Computed values

Crystal & System & Theory & Remark & Result \\
\hline
a-HfO$_{2}$ (6.7 OH/nm²) & SiH3Cl adsorbed, 1.19 nm² of surface per supercell & ωB97M-V//r2SCAN+rVV10 & not checked against measurements; one patch of a glass that a learned potential made & molecular adsorption energy, E(surface + molecule) − E(surface) − E(molecule) -0.62 eV \\
clean TiN (100) facet & MoCl5 adsorbed on a full inhibitor layer of 1,3-diisopropylimidazol-2-ylidene (bound by IiPr → C9H15N2* + ½ H2; 1.7 per nm²), lateral cell area 1.78 nm², under 10 Pa of gas & transition-state theory on rev-vdW-DF2//r2SCAN+rVV10 & not checked against measurements; its electronic state is in doubt; with estimated vibrations & log10 of the equilibrium fractional coverage by the intact molecule at 400 °C, ignoring reactions 0.0 \\
a-SiO$_{2}$ (4.1 OH/nm²) & reaction O-H* + Mo(NMe2)4 → O-Mo(NMe2)3* + HNMe2 (Mo(NMe2)4 = tetrakis(dimethylamido)molybdenum) at a full inhibitor layer of bis(dimethylamino)dimethylsilane (bound by SiMe2(NMe2)2 + H* → SiC4H12N* + C2H7N; 2.1 per nm²), less one molecule per cell,, lateral cell area 1.45 nm², under 10 Pa of gas & transition-state theory on rev-vdW-DF2//r2SCAN+rVV10 & not checked against measurements; one patch of a glass that a learned potential made; the reference layer relaxed to a lower form; the slab has a lower form; with estimated vibrations & Arrhenius activation energy of the reaction from the adsorbed state at 250 °C 0.50 eV; base-10 logarithm of the unimolecular rate constant from the adsorbed state in s⁻¹ at 250 °C 6.3; lg(k$_{rev}$/s⁻¹), T = 250 °C 8.7; lg of the reactive collision probability at the surface at 250 °C -7.1 \\
bare tungsten(110) & bis(cyclopentadienyl)dihydridomolybdenum adsorbed on a full inhibitor layer of butanethiol (bound by BuSH → C4H9S* + ½ H2; 6.1 per nm²), lateral cell area 1.48 nm², under 10 Pa of gas & transition-state theory on rev-vdW-DF2//r2SCAN+rVV10 & not checked against measurements; with estimated vibrations & log10 of the equilibrium fractional coverage by the intact molecule at 250 °C, ignoring reactions -10.9 \\